DFT results

| formula | case | theory | remark | result |
|---|---|---|---|---|
| Cl substituting for Si at the coincidence interface of B20 CoSi(001) with O-terminated α-quartz SiO2(0001) | one solute atom per 1.54 nm², matched at 8:7 surface cells, rotated by 0°, SiO2 strained by 2.9% and 1.8% | r2SCAN | not checked against measurements; an idealized interface, with no sites tried inside the SiO2; the partner has distorted; the host has moments that may be an artifact; the interface was relaxed in a higher electronic state; the solute relaxes over 1 Å off that site | lowest segregation energy, referenced to a substitutional site in bulk CoSi (negative values favour segregation) -5.07 eV |
| Cl occupying Co sites at the coincidence-lattice interface of B20-structured CoSi(001) against Ti-terminated TiN(111) | substituting on the most open Co site, one solute atom per 1.15 nm², matched at 6:15 surface cells, rotated by 0°, TiN strained by 1.5% and -2.4% | r2SCAN | not checked against measurements; an idealized interface, with no sites tried inside the TiN; the host has moments that may be an artifact; the interface was relaxed in a higher electronic state; the solute relaxes over 1 Å off that site | solute segregation energy, referenced to a substitutional site in bulk CoSi (negative values favour segregation) -3.51 eV |